Relaxed structures from a DFT study of interstitial C near the interface of SiO2 on 4H-SiC(11-20)

They can include metastable forms and reference structures, such as a clean host or a free molecule. Learned potentials proposed many of the starting structures, and made any amorphous part.

A periodic cell (C81H4O57Si106), relaxed in r2SCAN:
248
Lattice="10.6618 0 0 0 10.0772 0 0.455 0.5969 26.1351" pbc="T T T"
C 4.477 7.058 0.453
Si 2.808 0.162 0.648
C 2.825 2.078 0.606
C 8.082 2.069 0.565
Si 4.554 5.177 0.638
Si 8.042 0.192 0.739
Si 1.022 2.65 0.784
Si 6.31 2.679 0.824
C 0.91 4.544 0.76
C 6.323 4.571 0.797
Si 9.874 5.35 0.75
C 10.001 7.221 0.757
C 1.065 9.529 0.786
Si 1.122 7.682 0.904
C 6.816 8.092 1.178
C 6.483 9.464 1.161
Si 3.7 2.691 2.204
Si 9.01 2.739 2.156
C 3.686 4.584 2.21
Si 3.772 7.732 2.178
C 3.702 9.632 2.22
Si 0.126 0.204 2.26
C 0.12 2.088 2.283
C 5.459 2.06 2.342
C 8.999 4.65 2.256
Si 1.906 5.185 2.269
Si 7.218 5.277 2.273
C 2.007 7.057 2.348
C 7.219 7.222 2.304
Si 9.076 7.824 2.277
C 9.027 9.696 2.269
Si 5.476 0.182 2.419
Si 2.811 0.187 3.777
Si 8.133 0.221 3.819
C 2.798 2.086 3.761
C 8.136 2.118 3.753
Si 1.016 2.709 3.812
Si 6.359 2.731 3.832
C 1.018 4.592 3.814
C 6.356 4.627 3.816
Si 4.579 5.234 3.771
Si 9.905 5.235 3.801
C 4.618 7.133 3.76
C 9.928 7.138 3.806
Si 1.061 7.746 3.824
C 1.041 9.635 3.792
Si 6.375 7.789 3.885
C 6.36 9.658 3.946
Si 0.149 0.196 5.341
C 0.138 2.088 5.348
Si 3.691 2.718 5.316
Si 9.026 2.722 5.317
C 3.693 4.609 5.317
C 9.026 4.61 5.34
Si 1.918 5.233 5.341
Si 3.706 7.759 5.313
C 3.695 9.648 5.334
C 9.034 9.653 5.346
Si 5.468 0.213 5.416
C 5.469 2.108 5.369
Si 7.251 5.242 5.355
C 1.931 7.128 5.356
C 7.272 7.13 5.376
Si 9.041 7.765 5.351
Si 2.805 0.199 6.872
Si 8.141 0.204 6.887
C 2.804 2.095 6.86
C 8.136 2.099 6.866
Si 1.028 2.717 6.885
Si 6.359 2.725 6.897
C 1.034 4.606 6.882
C 6.364 4.611 6.888
Si 4.588 5.238 6.863
Si 9.921 5.239 6.875
C 4.596 7.134 6.852
C 9.931 7.135 6.88
Si 1.043 7.758 6.886
Si 6.372 7.761 6.897
C 1.032 9.646 6.882
C 6.365 9.649 6.928
Si 5.474 0.203 8.443
Si 10.804 0.203 8.422
C 5.47 2.097 8.433
C 10.801 2.097 8.431
Si 3.693 2.718 8.402
Si 9.026 2.721 8.411
C 3.703 4.607 8.404
C 9.035 4.609 8.41
Si 1.928 5.238 8.418
Si 7.26 5.241 8.42
C 1.934 7.134 8.415
C 7.267 7.133 8.42
Si 3.708 7.757 8.393
Si 9.041 7.76 8.416
C 3.697 9.646 8.41
C 9.031 9.649 8.419
C 2.8 2.09 9.931
Si 4.599 5.235 9.943
Si 9.932 5.24 9.942
C 4.607 7.129 9.917
C 9.94 7.135 9.944
Si 1.048 7.761 9.95
Si 6.382 7.76 9.948
Si 2.804 10.274 9.947
C 8.133 2.097 9.951
Si 1.027 2.721 9.976
Si 6.358 2.72 9.971
C 1.044 4.608 9.96
C 6.375 4.607 9.957
C 6.362 9.648 9.97
C 1.028 9.653 9.961
Si 8.138 10.279 9.954
Si 3.721 7.744 11.447
C 5.458 2.098 11.513
C 10.788 2.112 11.54
Si 3.682 2.711 11.461
Si 9.019 2.723 11.486
C 3.712 4.593 11.479
C 9.051 4.61 11.476
Si 1.946 5.24 11.495
Si 7.274 5.239 11.486
C 1.947 7.134 11.473
C 7.3 7.134 11.467
Si 9.069 7.766 11.483
C 3.694 9.634 11.483
C 9.024 9.653 11.486
Si 5.458 10.284 11.495
Si 10.798 10.29 11.505
C 2.75 2.066 12.942
C 4.672 7.066 12.912
C 8.1 2.079 13.017
C 6.397 4.601 13.04
Si 4.616 5.19 13.021
Si 9.969 5.263 12.989
C 9.973 7.145 13.024
Si 1.091 7.774 13.023
Si 6.404 7.771 12.973
C 1.015 9.651 13.04
C 6.324 9.661 13.021
Si 2.781 10.264 13.015
Si 8.102 10.259 13.019
Si 6.347 2.72 13.065
Si 1.033 2.755 13.094
C 1.098 4.651 13.067
Si 3.879 7.71 14.408
Si 3.584 2.625 14.465
Si 8.988 2.764 14.462
C 9.057 4.643 14.496
Si 7.308 5.332 14.513
C 2.098 7.232 14.526
C 7.283 7.191 14.514
C 3.741 9.552 14.498
C 9.005 9.589 14.5
Si 10.716 10.243 14.549
C 5.372 2.07 14.591
C 10.731 2.064 14.625
C 3.743 4.53 14.605
Si 2.01 5.356 14.614
Si 9.042 7.733 14.55
Si 5.466 10.254 14.607
H 8.512 9.961 15.405
H 2.883 2.119 15.66
O 4.778 7.289 15.745
O 0.979 5.077 15.841
O 3.075 9.504 15.82
O 5.484 2.726 15.904
O 6.458 5.037 15.876
Si 10.035 5.343 15.935
O 9.723 6.953 15.874
O 0.579 9.474 15.896
O 6.213 9.496 15.863
O 8.437 2.383 15.975
O 0.326 2.454 16.042
Si 5.009 4.321 15.999
Si 6.314 7.848 15.977
Si 1.809 8.419 15.953
Si 9.658 2.841 16.971
O 9.608 4.463 17.241
O 1.737 7.543 17.293
O 4.381 4.653 17.436
O 6.982 7.508 17.415
O 9.588 2.101 18.366
Si 1.853 7.748 18.882
Si 7.224 8.122 18.902
Si 4.59 4.207 18.964
O 8.713 8.776 18.994
O 3.445 7.964 19.122
O 5.953 9.115 19.143
O 3.997 2.738 19.174
O 0.78 8.92 19.232
O 6.161 4.183 19.324
O 3.691 10.369 19.591
O 1.49 6.436 19.767
Si 4.477 9.002 19.801
O 3.813 5.213 19.933
Si 10 9.158 19.935
Si 9.309 2.058 19.952
O 7.147 7.024 20.072
Si 3.291 1.707 20.17
O 1.703 1.975 20.191
O 7.763 2.346 20.302
O 9.784 0.601 20.402
Si 6.879 3.643 20.673
O 10.164 3.151 20.773
Si 2.501 5.64 20.762
Si 1.007 2.931 21.297
O 7.743 4.84 21.3
O 10.082 8.328 21.316
O 1.736 4.369 21.38
O 4.63 8.614 21.359
Si 7.213 6.342 21.535
O 3.703 1.808 21.726
O 5.771 3.306 21.783
O 3.052 6.561 21.971
O 5.731 6.402 22.208
Si 4.42 7.347 22.337
O 8.285 7.008 22.527
Si 4.987 2.18 22.612
Si 9.183 8.332 22.648
O 5.914 0.876 22.729
O 8.228 9.639 22.67
O 1.057 2.231 22.771
Si 7.178 10.452 23.589
O 4.239 7.908 23.833
O 4.516 2.739 24.047
O 9.961 3.503 24.038
O 10.132 8.301 23.967
O 7.904 1.733 24.104
Si 0.847 3.024 24.168
O 2.209 3.938 24.328
O 7.566 4.275 24.423
O 6.53 9.418 24.648
Si 8.588 3.034 24.78
O 7.13 6.95 24.859
Si 3.635 3.585 25.103
Si 3.787 8.356 25.299
Si 7.722 5.557 25.401
Si 10.269 8.979 25.425
O 4.331 5.014 25.469
O 3.824 9.998 25.472
O 9.332 5.642 25.63
O 2.309 7.772 25.645
O 0.898 10.003 25.574
O 9.045 10.019 25.58
O 0.765 2.431 25.677
Si 6.562 8.213 25.719
H 5.983 2.774 25.823
H 1.895 5.521 26.018

A periodic cell (C81H4O57Si106, charge -1, net moment 1 μB), relaxed in r2SCAN:
248
Lattice="10.6618 0 0 0 10.0772 0 0.455 0.5969 26.1351" pbc="T T T"
C 4.444 7.066 0.46
C 2.824 2.076 0.61
C 8.087 2.085 0.576
Si 4.552 5.193 0.645
Si 2.809 0.155 0.653
Si 8.024 0.188 0.782
Si 1.022 2.648 0.793
Si 6.315 2.692 0.833
C 0.905 4.543 0.763
C 6.321 4.585 0.816
Si 9.867 5.362 0.755
C 10.001 7.229 0.766
C 1.071 9.528 0.791
Si 1.116 7.681 0.906
C 6.924 8.076 1.144
C 6.462 9.491 1.099
Si 3.704 2.689 2.204
Si 9.013 2.74 2.153
C 3.682 4.582 2.213
Si 3.767 7.735 2.173
C 3.682 9.63 2.232
Si 0.131 0.195 2.266
C 0.124 2.083 2.291
C 5.455 2.056 2.338
C 9.006 4.645 2.263
Si 1.905 5.186 2.271
Si 7.229 5.291 2.284
C 7.286 7.209 2.33
Si 9.065 7.816 2.287
C 9.051 9.688 2.287
Si 5.473 0.163 2.35
C 2.003 7.054 2.353
Si 2.811 0.181 3.776
Si 8.128 0.212 3.801
C 2.8 2.082 3.764
C 8.136 2.113 3.752
Si 1.02 2.705 3.811
Si 6.358 2.722 3.822
C 1.022 4.586 3.82
C 6.357 4.618 3.821
Si 4.583 5.234 3.766
Si 9.912 5.238 3.801
C 4.618 7.131 3.758
C 9.953 7.133 3.82
Si 1.066 7.741 3.829
C 1.045 9.632 3.805
Si 6.384 7.781 3.854
C 6.353 9.65 3.917
Si 0.145 0.19 5.336
Si 3.694 2.713 5.31
Si 9.025 2.717 5.309
C 3.697 4.604 5.319
C 9.028 4.605 5.342
Si 1.923 5.231 5.338
Si 7.252 5.239 5.348
Si 3.714 7.755 5.305
Si 9.045 7.759 5.341
C 3.698 9.643 5.337
C 9.03 9.649 5.347
Si 5.472 0.203 5.391
C 0.138 2.084 5.351
C 5.471 2.099 5.368
C 1.942 7.124 5.363
C 7.274 7.126 5.372
Si 2.808 0.194 6.864
Si 8.141 0.198 6.877
C 2.805 2.09 6.86
C 8.137 2.094 6.867
Si 1.029 2.713 6.879
Si 6.361 2.719 6.888
C 1.036 4.602 6.883
C 6.367 4.605 6.889
Si 4.592 5.234 6.856
Si 9.923 5.236 6.869
C 4.602 7.129 6.853
C 9.933 7.131 6.883
Si 1.046 7.754 6.881
Si 6.378 7.757 6.884
C 1.034 9.642 6.884
C 6.366 9.645 6.921
Si 5.475 0.197 8.431
Si 10.805 0.198 8.416
C 5.471 2.092 8.432
C 10.802 2.092 8.431
Si 3.694 2.713 8.395
Si 9.027 2.717 8.404
C 3.705 4.602 8.404
C 9.037 4.605 8.41
Si 1.93 5.234 8.412
Si 7.262 5.237 8.413
C 1.937 7.13 8.416
C 7.27 7.129 8.419
Si 3.712 7.753 8.386
Si 9.043 7.756 8.409
C 3.699 9.641 8.41
C 9.031 9.645 8.419
C 2.802 2.086 9.93
Si 4.601 5.231 9.937
Si 9.934 5.236 9.936
C 4.609 7.125 9.917
C 9.942 7.131 9.945
Si 1.051 7.757 9.944
Si 6.385 7.755 9.94
Si 2.806 10.269 9.94
Si 8.139 10.274 9.947
C 8.135 2.093 9.95
Si 1.029 2.717 9.97
Si 6.359 2.716 9.963
C 1.046 4.604 9.96
C 6.377 4.603 9.957
C 1.029 9.649 9.961
C 6.363 9.645 9.967
Si 3.723 7.74 11.441
C 5.459 2.094 11.511
C 10.789 2.108 11.54
Si 3.683 2.707 11.456
Si 9.02 2.719 11.481
C 3.714 4.59 11.478
C 9.053 4.607 11.475
Si 1.948 5.236 11.49
Si 7.276 5.235 11.48
C 1.949 7.131 11.473
C 7.302 7.131 11.466
Si 9.071 7.763 11.478
C 3.695 9.631 11.481
C 9.026 9.649 11.485
Si 5.46 10.28 11.488
Si 10.8 10.286 11.499
C 2.751 2.062 12.941
C 4.674 7.063 12.912
C 8.101 2.075 13.015
C 6.398 4.598 13.038
Si 4.618 5.187 13.016
Si 9.971 5.26 12.985
C 9.975 7.142 13.023
Si 1.093 7.771 13.019
Si 6.406 7.767 12.969
C 1.017 9.648 13.038
C 6.326 9.658 13.018
Si 2.783 10.26 13.01
Si 8.104 10.255 13.013
Si 6.348 2.716 13.06
Si 1.034 2.752 13.09
C 1.1 4.648 13.066
Si 3.881 7.707 14.405
Si 3.585 2.623 14.461
Si 8.988 2.762 14.458
C 9.058 4.641 14.493
Si 7.309 5.33 14.509
C 2.1 7.23 14.526
C 7.285 7.189 14.513
Si 9.043 7.73 14.546
C 3.742 9.549 14.494
C 9.007 9.586 14.497
Si 10.717 10.241 14.544
C 5.373 2.067 14.588
C 10.731 2.061 14.624
C 3.745 4.527 14.604
Si 2.012 5.353 14.61
Si 5.467 10.25 14.601
H 8.514 9.958 15.403
H 2.887 2.117 15.659
O 4.78 7.288 15.744
O 0.98 5.074 15.838
O 3.076 9.502 15.818
O 5.487 2.722 15.901
O 6.461 5.034 15.874
Si 10.036 5.34 15.93
O 9.725 6.951 15.871
O 0.58 9.473 15.892
O 6.214 9.495 15.859
O 0.324 2.45 16.043
O 8.436 2.382 15.972
Si 5.011 4.316 15.998
Si 6.317 7.847 15.976
Si 1.81 8.417 15.951
Si 9.655 2.84 16.97
O 9.607 4.463 17.237
O 1.733 7.546 17.292
O 4.389 4.649 17.436
O 6.983 7.51 17.416
O 9.577 2.106 18.367
Si 1.845 7.749 18.884
Si 7.217 8.119 18.91
Si 4.594 4.21 18.969
O 8.706 8.774 19.007
O 3.434 7.977 19.12
O 5.946 9.113 19.139
O 3.982 2.75 19.18
O 0.766 8.913 19.237
O 6.164 4.178 19.327
O 3.7 10.38 19.589
O 1.488 6.428 19.756
Si 4.473 9.007 19.807
O 3.82 5.231 19.923
Si 9.31 2.064 19.958
Si 9.991 9.156 19.953
O 7.132 7.02 20.075
Si 3.292 1.711 20.182
O 1.701 1.962 20.202
O 7.767 2.358 20.312
O 9.786 0.606 20.396
Si 6.878 3.651 20.688
O 10.172 3.157 20.768
Si 2.504 5.641 20.757
Si 1.01 2.927 21.307
O 7.737 4.854 21.31
O 10.076 8.335 21.335
O 1.751 4.361 21.366
O 4.624 8.616 21.359
Si 7.199 6.355 21.551
O 3.705 1.812 21.733
O 5.761 3.313 21.783
O 3.041 6.57 21.96
O 5.711 6.401 22.204
Si 4.407 7.354 22.349
O 8.26 7.042 22.533
Si 4.991 2.182 22.626
O 5.918 0.882 22.728
Si 9.169 8.36 22.672
O 8.242 9.684 22.664
O 1.053 2.236 22.777
Si 7.179 10.463 23.611
O 4.205 7.913 23.832
O 9.959 3.507 24.044
O 10.11 8.318 23.989
O 7.879 1.766 24.103
O 4.513 2.747 24.051
Si 0.842 3.027 24.182
O 2.21 3.935 24.329
O 7.569 4.298 24.435
O 6.534 9.385 24.611
Si 8.582 3.048 24.804
O 7.072 6.957 24.878
Si 3.635 3.588 25.117
Si 3.77 8.352 25.311
Si 7.704 5.585 25.415
O 4.329 5.017 25.476
Si 10.25 9.006 25.452
O 3.808 9.998 25.464
O 9.319 5.669 25.636
O 2.287 7.768 25.64
O 0.909 10 25.579
O 9.076 10.101 25.577
O 0.765 2.43 25.685
H 5.985 2.808 25.826
Si 6.548 8.248 25.777
H 1.893 5.522 26.025

A periodic cell (C81H4O57Si106, charge +2), relaxed in r2SCAN:
248
Lattice="10.6618 0 0 0 10.0772 0 0.455 0.5969 26.1351" pbc="T T T"
C 4.434 7.072 0.463
Si 2.771 0.182 0.612
C 2.817 2.089 0.587
C 8.089 2.075 0.559
Si 4.54 5.171 0.638
Si 8.189 0.237 0.787
Si 1.015 2.66 0.764
Si 6.311 2.687 0.794
C 0.92 4.551 0.757
C 6.32 4.578 0.776
Si 9.891 5.345 0.752
C 10.007 7.216 0.761
C 1.047 9.531 0.776
Si 1.123 7.684 0.896
C 6.77 8.099 1.333
C 6.585 9.416 1.322
Si 3.676 2.707 2.188
Si 9.026 2.748 2.169
C 3.685 4.592 2.205
Si 3.743 7.731 2.19
C 3.663 9.634 2.189
Si 0.163 0.216 2.271
C 0.128 2.092 2.275
C 5.449 2.076 2.315
C 9.012 4.648 2.253
Si 1.903 5.185 2.271
Si 7.232 5.23 2.26
C 2.001 7.06 2.342
C 7.286 7.178 2.275
Si 9.149 7.82 2.296
C 9.063 9.687 2.298
Si 5.354 0.245 2.399
C 2.801 2.091 3.747
C 8.142 2.121 3.745
C 4.628 7.133 3.741
Si 2.797 0.199 3.783
Si 8.167 0.239 3.831
Si 1.019 2.714 3.815
Si 6.367 2.734 3.826
C 1.025 4.594 3.811
C 6.362 4.628 3.8
Si 4.579 5.229 3.77
Si 9.917 5.228 3.812
C 9.945 7.131 3.815
Si 1.075 7.744 3.835
C 1.046 9.634 3.792
C 6.387 9.646 3.824
Si 6.37 7.775 3.896
C 0.144 2.09 5.34
C 5.477 2.104 5.344
Si 3.692 2.721 5.315
Si 9.035 2.725 5.329
C 3.701 4.609 5.308
C 9.033 4.61 5.336
Si 1.924 5.231 5.348
Si 3.713 7.755 5.319
C 3.706 9.646 5.307
C 9.04 9.652 5.34
Si 0.157 0.2 5.351
Si 5.462 0.224 5.384
Si 7.26 5.232 5.355
C 1.943 7.127 5.351
C 7.283 7.128 5.355
Si 9.055 7.764 5.362
C 2.812 2.094 6.846
C 4.604 7.132 6.841
Si 2.813 0.201 6.873
Si 8.153 0.207 6.889
C 8.143 2.098 6.858
Si 1.035 2.718 6.89
Si 6.369 2.723 6.896
C 1.041 4.605 6.876
C 6.37 4.608 6.874
Si 4.594 5.235 6.867
Si 9.93 5.238 6.884
C 9.939 7.134 6.874
Si 1.052 7.757 6.894
Si 6.374 7.757 6.896
C 1.042 9.644 6.873
C 6.375 9.644 6.871
Si 0.15 0.202 8.427
Si 5.475 0.204 8.427
C 0.146 2.095 8.422
C 5.477 2.094 8.416
Si 3.699 2.717 8.403
Si 9.034 2.721 8.417
C 3.709 4.605 8.396
C 9.041 4.608 8.404
Si 1.935 5.236 8.425
Si 7.267 5.237 8.422
C 1.941 7.131 8.409
C 7.273 7.132 8.403
Si 3.713 7.754 8.398
Si 9.048 7.759 8.422
C 3.705 9.643 8.394
C 9.037 9.647 8.408
C 2.808 2.087 9.92
C 8.14 2.094 9.943
C 6.38 4.604 9.948
Si 4.605 5.232 9.946
Si 9.938 5.238 9.948
C 4.613 7.126 9.909
C 9.945 7.132 9.938
Si 6.386 7.756 9.946
C 6.369 9.645 9.943
Si 2.81 10.272 9.948
Si 1.034 2.719 9.98
Si 6.366 2.717 9.97
C 1.05 4.605 9.954
Si 1.054 7.758 9.955
C 1.034 9.649 9.953
Si 8.145 10.277 9.955
Si 3.725 7.741 11.449
C 5.465 2.094 11.502
C 10.795 2.108 11.533
Si 3.689 2.709 11.461
Si 9.026 2.72 11.49
C 3.717 4.59 11.472
C 9.056 4.607 11.472
Si 1.951 5.237 11.499
Si 7.28 5.235 11.488
C 1.951 7.131 11.47
C 7.303 7.131 11.457
Si 9.073 7.763 11.487
C 3.7 9.631 11.473
C 9.03 9.649 11.478
Si 5.462 10.281 11.489
Si 10.804 10.287 11.507
C 2.757 2.062 12.934
C 4.675 7.062 12.908
C 8.107 2.074 13.012
C 6.401 4.597 13.034
Si 4.621 5.186 13.023
Si 9.974 5.258 12.994
C 9.976 7.141 13.021
Si 1.094 7.77 13.028
Si 6.407 7.766 12.973
C 1.02 9.647 13.034
C 6.329 9.657 13.01
Si 2.786 10.26 13.015
Si 8.106 10.255 13.018
Si 6.354 2.715 13.065
Si 1.04 2.752 13.095
C 1.103 4.647 13.065
Si 3.881 7.704 14.409
Si 3.589 2.62 14.464
Si 8.994 2.758 14.464
C 9.061 4.636 14.496
Si 7.313 5.326 14.514
C 2.1 7.228 14.529
C 7.287 7.185 14.51
C 3.745 9.546 14.497
C 9.009 9.583 14.495
Si 10.719 10.24 14.548
C 5.378 2.065 14.589
C 10.739 2.059 14.621
C 3.747 4.525 14.6
Si 2.014 5.351 14.618
Si 9.045 7.728 14.554
Si 5.471 10.248 14.608
H 8.516 9.959 15.4
H 2.882 2.109 15.653
O 4.78 7.279 15.741
O 0.982 5.071 15.842
O 3.079 9.498 15.818
O 5.484 2.722 15.9
O 6.46 5.032 15.874
Si 10.038 5.334 15.941
O 9.725 6.946 15.874
O 0.582 9.472 15.893
O 6.22 9.484 15.858
O 0.337 2.447 16.034
O 8.447 2.37 15.975
Si 5.01 4.318 15.998
Si 6.316 7.836 15.977
Si 1.811 8.417 15.959
Si 9.671 2.827 16.969
O 9.614 4.447 17.244
O 1.724 7.554 17.308
O 4.375 4.655 17.432
O 6.974 7.487 17.421
O 9.614 2.075 18.363
Si 1.837 7.746 18.898
Si 7.223 8.109 18.901
Si 4.573 4.212 18.959
O 8.705 8.777 18.983
O 3.428 7.959 19.145
O 5.949 9.093 19.149
O 3.97 2.748 19.177
O 6.142 4.181 19.328
O 0.765 8.911 19.279
O 3.705 10.369 19.607
O 1.478 6.435 19.791
Si 4.474 8.992 19.802
Si 9.306 2.043 19.94
O 3.811 5.22 19.945
Si 9.972 9.153 19.944
O 7.174 7.035 20.105
Si 3.276 1.704 20.161
O 1.685 1.954 20.192
O 7.755 2.327 20.274
O 9.754 0.59 20.436
Si 6.877 3.62 20.651
O 10.147 3.14 20.777
Si 2.494 5.634 20.77
Si 0.994 2.925 21.282
O 7.744 4.809 21.296
O 9.995 8.318 21.333
O 1.734 4.356 21.388
O 4.637 8.598 21.366
Si 7.218 6.307 21.538
O 3.68 1.815 21.728
O 5.799 3.267 21.793
O 3.052 6.541 22.002
O 5.74 6.376 22.232
Si 4.429 7.323 22.321
Si 4.962 2.179 22.604
O 8.269 6.931 22.598
Si 9.13 8.282 22.673
O 5.853 0.852 22.806
O 1.044 2.231 22.771
O 8.115 9.544 22.792
Si 7.133 10.475 23.644
O 4.302 7.901 23.845
O 4.509 2.761 24.045
O 9.957 3.544 24.026
O 10.109 8.291 23.98
O 7.914 1.748 24.103
Si 0.84 3.043 24.143
O 2.192 3.968 24.328
O 7.559 4.324 24.424
Si 8.586 3.069 24.74
O 6.491 9.602 24.891
O 7.258 7.105 25.008
Si 3.619 3.608 25.076
Si 3.747 8.366 25.26
Si 7.747 5.6 25.404
Si 10.254 8.962 25.424
O 4.323 5.034 25.465
O 3.794 10.004 25.451
O 9.352 5.636 25.635
O 2.282 7.777 25.621
O 0.849 10.022 25.585
O 8.995 9.976 25.643
O 0.75 2.448 25.661
H 5.996 2.744 25.799
Si 6.435 8.259 25.763
H 1.897 5.528 26.011

A periodic cell (C81H4O57Si106, charge +2), relaxed in r2SCAN:
248
Lattice="10.6618 0 0 0 10.0772 0 0.455 0.5969 26.1351" pbc="T T T"
C 8.067 1.934 0.549
Si 2.764 0.179 0.633
C 2.84 2.09 0.599
Si 4.624 5.207 0.73
C 10.081 7.113 0.741
Si 1.038 2.622 0.781
Si 6.298 2.623 0.775
C 0.955 4.504 0.793
C 6.359 4.52 0.755
Si 9.929 5.254 0.785
C 4.697 7.173 0.772
C 1.024 9.503 0.769
Si 7.988 0.064 0.875
Si 1.196 7.653 0.916
C 6.181 7.847 1.068
C 6.318 9.324 1.243
Si 3.672 2.696 2.213
Si 9.009 2.665 2.165
C 3.697 4.579 2.242
C 7.181 7.126 2.157
Si 9.035 7.718 2.239
Si 0.128 0.157 2.277
C 0.117 2.037 2.271
C 5.43 2.05 2.31
C 9.004 4.576 2.26
Si 1.911 5.157 2.305
Si 7.227 5.197 2.256
Si 3.695 7.726 2.317
C 3.556 9.623 2.26
C 9.033 9.6 2.273
Si 5.264 0.212 2.352
C 1.973 7.03 2.401
C 8.119 2.063 3.741
Si 2.731 0.177 3.818
Si 8.124 0.177 3.811
C 2.772 2.069 3.764
Si 0.993 2.679 3.822
Si 6.344 2.692 3.82
C 1.007 4.556 3.826
C 6.346 4.584 3.8
Si 4.566 5.203 3.807
Si 9.893 5.179 3.817
C 4.592 7.104 3.815
C 9.878 7.08 3.785
Si 6.351 7.712 3.813
C 0.983 9.597 3.819
C 6.345 9.597 3.784
Si 1.008 7.707 3.856
C 0.113 2.054 5.348
C 5.448 2.066 5.34
Si 3.664 2.691 5.325
Si 9.005 2.683 5.327
C 3.676 4.577 5.332
C 9.007 4.567 5.341
Si 7.236 5.199 5.349
C 7.243 7.093 5.327
Si 9.009 7.72 5.343
C 3.662 9.618 5.327
C 8.994 9.61 5.335
Si 0.107 0.164 5.361
Si 5.423 0.184 5.362
Si 1.897 5.199 5.364
C 1.898 7.095 5.368
Si 3.674 7.725 5.353
Si 2.776 0.173 6.884
Si 8.114 0.171 6.882
C 2.781 2.065 6.858
C 8.112 2.062 6.859
Si 1.004 2.687 6.895
Si 6.339 2.69 6.89
C 1.012 4.573 6.888
C 6.343 4.577 6.874
Si 4.567 5.207 6.881
Si 9.9 5.204 6.884
C 4.569 7.101 6.865
C 9.9 7.101 6.868
Si 1.013 7.726 6.902
Si 6.341 7.722 6.874
C 1.004 9.614 6.883
C 6.339 9.61 6.858
C 5.447 2.066 8.416
C 10.777 2.067 8.43
Si 3.669 2.691 8.407
Si 9.004 2.692 8.416
C 3.681 4.577 8.408
C 9.012 4.579 8.408
Si 1.906 5.209 8.431
Si 7.239 5.21 8.418
C 1.909 7.104 8.418
C 7.24 7.104 8.394
Si 3.682 7.727 8.409
Si 9.014 7.73 8.414
C 3.672 9.616 8.403
C 9.003 9.618 8.406
Si 5.442 10.253 8.418
Si 10.778 10.252 8.431
C 2.778 2.063 9.927
C 8.112 2.07 9.946
C 6.353 4.581 9.95
Si 9.91 5.214 9.947
C 4.584 7.102 9.919
C 9.915 7.108 9.937
Si 6.357 7.731 9.939
C 6.34 9.62 9.938
Si 1.005 2.696 9.982
Si 6.338 2.694 9.966
C 1.022 4.581 9.963
Si 4.578 5.21 9.951
Si 1.024 7.734 9.959
C 1.004 9.626 9.96
Si 2.78 10.249 9.951
Si 8.116 10.253 9.951
C 5.437 2.075 11.502
C 10.768 2.088 11.539
Si 3.661 2.69 11.462
Si 8.998 2.7 11.489
C 3.691 4.57 11.479
C 9.03 4.587 11.474
Si 1.925 5.217 11.503
Si 7.255 5.216 11.485
C 1.925 7.111 11.476
C 7.278 7.111 11.455
Si 3.699 7.721 11.453
Si 9.047 7.743 11.483
C 3.673 9.611 11.475
C 9.003 9.629 11.479
Si 5.436 10.261 11.483
Si 10.777 10.267 11.511
C 2.732 2.046 12.94
C 4.653 7.046 12.913
C 8.079 2.057 13.016
C 6.377 4.581 13.037
Si 4.597 5.171 13.024
Si 9.95 5.242 12.993
C 9.954 7.125 13.021
Si 6.386 7.75 12.97
Si 1.073 7.755 13.031
C 0.996 9.631 13.041
C 6.307 9.641 13.004
Si 2.762 10.245 13.012
Si 8.085 10.239 13.017
Si 1.013 2.736 13.097
Si 6.328 2.702 13.057
C 1.079 4.631 13.071
Si 3.866 7.692 14.413
Si 3.559 2.612 14.466
Si 8.97 2.744 14.464
C 9.039 4.624 14.497
Si 7.293 5.316 14.514
C 2.083 7.218 14.534
C 7.266 7.176 14.511
C 3.725 9.538 14.49
C 8.989 9.571 14.498
C 10.716 2.043 14.626
C 5.352 2.056 14.592
C 3.724 4.514 14.605
Si 1.993 5.341 14.621
Si 9.025 7.716 14.551
Si 5.452 10.24 14.597
Si 10.701 10.221 14.559
H 8.493 9.944 15.402
H 2.861 2.104 15.662
O 4.768 7.282 15.749
O 0.962 5.068 15.848
O 3.059 9.507 15.805
O 6.202 9.491 15.85
O 5.475 2.715 15.891
O 6.443 5.025 15.877
Si 10.017 5.33 15.938
O 9.706 6.94 15.873
O 0.562 9.445 15.905
O 0.314 2.446 16.033
O 8.424 2.363 15.978
Si 4.991 4.314 15.996
Si 6.303 7.845 15.977
Si 1.807 8.408 15.965
Si 9.648 2.832 16.965
O 9.588 4.45 17.243
O 1.81 7.547 17.321
O 4.366 4.658 17.432
O 6.975 7.545 17.423
O 9.597 2.094 18.364
Si 1.941 7.813 18.901
Si 7.27 8.176 18.891
Si 4.627 4.24 18.958
O 8.772 8.813 18.957
O 4.091 2.749 19.187
O 3.533 8.03 19.153
O 0.861 9.003 19.19
O 6.024 9.182 19.205
O 6.211 4.243 19.28
O 3.752 10.403 19.757
Si 9.338 2.082 19.948
O 1.577 6.55 19.856
Si 4.559 9.041 19.881
Si 10.071 9.212 19.87
O 3.853 5.229 19.954
O 7.206 7.078 20.069
Si 3.338 1.777 20.201
O 1.754 2.058 20.171
O 7.788 2.365 20.315
O 9.824 0.629 20.411
Si 6.934 3.698 20.619
O 10.191 3.184 20.764
Si 2.574 5.698 20.813
O 7.844 4.867 21.236
O 10.178 8.35 21.244
Si 1.042 3.001 21.274
O 1.748 4.447 21.407
O 4.731 8.617 21.44
Si 7.3 6.355 21.497
O 3.706 1.982 21.768
O 5.815 3.46 21.756
O 3.178 6.554 22.061
O 5.861 6.407 22.26
Si 4.546 7.345 22.417
O 8.391 7.001 22.493
Si 9.256 8.339 22.536
O 5.973 1.057 22.649
Si 5.017 2.362 22.59
O 8.246 9.618 22.554
O 1.103 2.283 22.75
Si 7.241 10.547 23.392
O 10.153 8.336 23.909
O 10.016 3.539 24.04
O 4.462 7.87 23.959
O 8.115 1.652 24.066
O 4.6 2.894 24.059
Si 0.908 3.07 24.139
O 2.247 4.009 24.337
O 7.611 4.239 24.429
O 6.577 9.552 24.528
Si 8.667 3.005 24.759
O 7.508 7.058 24.913
Si 3.666 3.681 25.117
Si 7.817 5.524 25.401
Si 4.067 8.403 25.415
Si 10.294 8.802 25.426
O 4.329 5.126 25.55
Si 7.312 8.525 25.492
O 3.965 10.045 25.535
O 0.819 2.436 25.638
O 9.417 5.5 25.661
O 8.753 9.497 25.739
O 0.665 10.041 25.651
H 5.98 2.678 25.786
O 2.574 7.8 25.757
H 1.924 5.5 26.05
